First-principles data

Task: estimate the r2SCAN+rVV10 result for the band of the O-C stretch of CH3 bonded to O (mixed with the bend of OH bonded to Si; the highest in wavenumber of 3 such; one mode per cell) at the reacting site before the step O-H* + O-Hf(OMe)3* → (O)2Hf(OMe)2* + MeOH (earlier: Hf(OMe)4 monomer binds at O-H and loses OMe as MeOH) on amorphous SiO2 surface with 4.1 OH groups per nm² (1.5 nm² supercell) (remark: such values missed their lab check in r2SCAN+rVV10; one small patch, and a learned potential made the glass).
Answer: harmonic wavenumber 1209 cm-1 and harmonic wavenumber with D in place of H 1198 cm-1

Q: What does TASK on r2SCAN geometries give for heavily Ti-doped In2O3 (Ia-3) with 1.56% substitution on the In sublattice (4.8×10²⁰ cm⁻³) (dopants: neutral and periodic, site neighbors: 6 O, lattice: undoped r2SCAN, site symmetry: 2, SOC: off) (remark: not checked against measurements; another form is close in energy, and other methods may prefer it)?
A: The Fermi level above the conduction band edge (undoped host with as many electrons in rigid bands) is 0.758 eV and the density of states at the Fermi level (undoped host with as many electrons in rigid bands) is 1.1e+21 per eV per cm³.

Task: estimate the RPBE ΔSCF on r2SCAN+rVV10 geometries result for an F atom (bonded to Ti, and to Ti of the surface; one of 4 alike) of intact adsorbed TiF4 on pristine TiN(100) (adsorption density 0.86 nm⁻²) (remark: not checked against measurements).
Answer: core-level F 1s binding-energy shift (relative to F bonded to Ti in gaseous TiF4, after adding the adsorbate-free surface's work function) -4.87 eV

Q: What does DD-r2SCAN give for a Hf vacancy in ordered Hf0.5Zr0.5O2 (#7) (spin-polarized, total moment 0 μB at charge state -2 and 1 μB at charge state -3, not the lowest-energy structure but a metastable one at charge state -3) (remark: a lower electronic state was found; one charge is never the lowest (negative U); one vibration describes it poorly; from an extrapolated curve; such barriers missed their lab check, and real ones can be far lower)?
A: The classical capture barrier from the configuration-coordinate curves (electron capture at charge -2) is 0.05 eV and the Marcus capture barrier (electron capture at charge -2) is 0.00 eV.